At the GGA-PBEsol level, a Cu2 Ge1 Hg1 Se2 Te2(110) slab (space group Fmm2, No. 42) (14.9 Å thick film) shows a work function φ of 4.68 eV.
According to GGA-PBEsol, a Cu substitutional on Pd (site 2 of 2) in Pd3 Ti1 (space group I4/mmm, No. 139) (substituted fraction x = 1/24) has an electronic DOS in a window of about ±0.4 eV centered on the Fermi energy of 0.595 states/eV per atom.
At the LDA level, a Ni substitutional on Cu in Al4 Cu1 Pd1 Y2 (space group Amm2, No. 38) (substituted fraction x = 1/4) (remark: doubtful: it includes the strain energy of another functional's geometry) shows a substitutional energy of -0.56 eV.
According to GGA-PBEsol, Hf2ZrAl (space group P4/mmm) has an electronic DOS in a window of about ±0.4 eV centered on the Fermi energy of 0.781 states/eV per atom.
At the GGA-PBEsol level, Si substituting for Ga in Sc3Rh4Ga (space group R-3m) (1 in 4) shows an electronic DOS in a window of about ±0.4 eV centered on the Fermi energy of 0.401 states/eV per atom.
According to optPBE-vdW, neutral O in an interstitial position in ordered Zr₀.₅Ti₀.₅MoSi₂ (space group Pmm2, No. 25) (vs. pure elements, 32 atoms/cell) (remark: doubtful: it includes the strain energy of another functional's geometry) has an E_f of -3.55 eV.
At the r²SCAN level, a Ce1 Ru1 Sn1(010) slab (space group C2/m, No. 12) (9.5 Å thick film) shows an electronic DOS in a window of about ±0.2 eV centered on the Fermi energy of 0.972 states/eV per atom.
At the mBEEF level, a neutral Ga vacancy (site 4 of 6) in As1 Ga6 P3 Sb2 (space group P3m1, No. 156) (vs. pure elements, 36 atoms/cell) (remark: doubtful: it includes the strain energy of another functional's geometry) shows an E_f of 4.07 eV.
According to GGA-PBEsol, Zn substituting for Na in NaLaTl2I6 (space group R3) (1 in 4) has a theoretical maximum bandgap in the neighbourhood of the Fermi energy of 1.311 eV and a theoretical energy gap between occupied and unoccupied states of 0.354 eV.
At the HISS level, an Y substitutional on Pt in In2 Pt3 (space group P6₃/mmc, No. 194) (substituted fraction x = 1/24) shows an electronic DOS in a window of about ±0.4 eV centered on the Fermi energy of 0.205 states/eV per atom.
At the HSE03 level, a neutral Ni antisite on the Sn site (site 3 of 3) in Ni3 Pd1 Sn4 Sr2 (space group P4̄m2, No. 115) (simulation box of 30 atoms) shows an electronic DOS in a window of about ±0.4 eV centered on the Fermi energy of 0.478 states/eV per atom.
At the PET-OMAD-S (machine-learned potential) level, Ag1 S2 Sb1 (space group P2/c, No. 13) shows an enthalpy of formation of -0.19 eV/atom. When Ag1 S2 Sb1 (phase not stated) is measured, the formation enthalpy is -103 kJ/mol (298 K, EMF).